compound; system; theory; remark; segregation energy from a substitutional site in bulk Mo (negative if bound) [eV]
Mn at the Σ13 (510)[001] symmetric tilt grain boundary in bcc Mo; substituting for Mo 1.3 Å from the boundary plane, one solute atom per 0.76 nm²; r2SCAN; this method missed its lab check; -0.41